## PdPbBr6 in R-3m
GLLB-SC results
direction-averaged hole mass mh (harmonic mean): 0.667 m_e

## Cs2PdF3Cl in Amm2
mBEEF results
remark: doubtful
direction-averaged hole mass mh (harmonic mean): 3.642 m_e

## RbVF6 in R-3m
r2SCAN meta-GGA results
direction-averaged hole mass mh (harmonic mean): 4.296 m_e

## Al3PAs2 in Pmm2
r2SCAN meta-GGA results
direction-averaged hole mass mh (harmonic mean): 0.408 m_e

## CsLuO2 in P63/mmc
DFT (PBEsol) results
direction-averaged hole mass mh (harmonic mean): 1.067 m_e
Hill-averaged shear modulus GH: 48.38 GPa
aggregate Young's modulus Y (VRH): 123.6 GPa
elastic stiffness constant C11: 202.6 GPa
elastic stiffness constant C12: 57.94 GPa

## AgZn2InSe4 in I-42m
r2SCAN+rVV10 results
direction-averaged hole mass mh (harmonic mean): 0.237 m_e

## Rb2Li2HfSe4 in C222
DFT (PBEsol) results
direction-averaged hole mass mh (harmonic mean): 0.898 m_e
Hill-averaged shear modulus GH: 9.86 GPa
aggregate Young's modulus Y (VRH): 24.78 GPa
highest Γ-point phonon frequency of the simulation cell: 411.8 cm-1
Poisson's ratio (Voigt–Reuss–Hill average): 0.256
longitudinal sound velocity vl (polycrystalline): 2.635 km s⁻¹

## LiLaTe2 in R-3m
DFT (PBEsol) results
direction-averaged hole mass mh (harmonic mean): 0.604 m_e
Hill-averaged shear modulus GH: 16.63 GPa
aggregate Young's modulus Y (VRH): 42.73 GPa
elastic stiffness constant C11: 61.62 GPa
elastic stiffness constant C12: 21.60 GPa

## NaLaRuH6 in F-43m
TM results
direction-averaged hole mass mh (harmonic mean): 3.103 m_e

## Te4O4Se3S in Cm
DFT-LDA results
direction-averaged hole mass mh (harmonic mean): 0.698 m_e

## BaSrScTaO6 in Cm
HLE16 results
remark: doubtful
direction-averaged hole mass mh (harmonic mean): 2.285 m_e

## BeNa2SnS4 in I-4
r2SCAN meta-GGA results
direction-averaged hole mass mh (harmonic mean): 0.685 m_e

## Ba2TiPbO6 in Amm2
DFT (PBEsol) results
remark: doubtful
direction-averaged hole mass mh (harmonic mean): 0.904 m_e

## ordered AlAs0.75Sb0.25 in P3m1
r2SCAN meta-GGA results
direction-averaged hole mass mh (harmonic mean): 0.287 m_e

## Sb2SSe2 in C2/m
rVV10 results
remark: doubtful
direction-averaged hole mass mh (harmonic mean): 0.382 m_e

## Ga3PAsSb in C222
r2SCAN meta-GGA results
direction-averaged hole mass mh (harmonic mean): 0.122 m_e

## CsKScInCl6 in R3
DFT-LDA results
remark: doubtful
direction-averaged hole mass mh (harmonic mean): 0.901 m_e

## TiSi3C4 in P3m1
GFN1-xTB (tight binding) results
direction-averaged hole mass mh (harmonic mean): 1.247 m_e
Hill-averaged shear modulus GH: 91.34 GPa
aggregate Young's modulus Y (VRH): 236.1 GPa
elastic stiffness constant C11: 359.2 GPa
elastic stiffness constant C12: 130.8 GPa

## Ag2HgSiS4 in Pmn21
DFT (PBEsol) results
direction-averaged hole mass mh (harmonic mean): 0.798 m_e
Hill-averaged shear modulus GH: 17.65 GPa
aggregate Young's modulus Y (VRH): 48.61 GPa
Poisson's ratio (Voigt–Reuss–Hill average): 0.377
longitudinal sound velocity vl (polycrystalline): 4.033 km s⁻¹

## K4ZnSb2 in R-3m
vdW-DF-cx results
remark: doubtful
direction-averaged hole mass mh (harmonic mean): 1.666 m_e

## Na2ScInI4Br2 in P-1
DFT-LDA results
direction-averaged hole mass mh (harmonic mean): 1.102 m_e

## Ba3HfZr2O9 in P-3m1
r2SCAN meta-GGA results
remark: doubtful
direction-averaged hole mass mh (harmonic mean): 1.276 m_e

## Rb2MoF4Br2 in I4/mmm
HISS results
direction-averaged hole mass mh (harmonic mean): 2.243 m_e
maximum site-projected spin moment: 1.238 Bohr magnetons

## B4PAsSb2 in I-42m
DFT (PBEsol) results
direction-averaged hole mass mh (harmonic mean): 0.236 m_e
Hill-averaged shear modulus GH: 107.7 GPa
aggregate Young's modulus Y (VRH): 251.3 GPa
elastic stiffness constant C11: 235.3 GPa
elastic stiffness constant C12: 69.58 GPa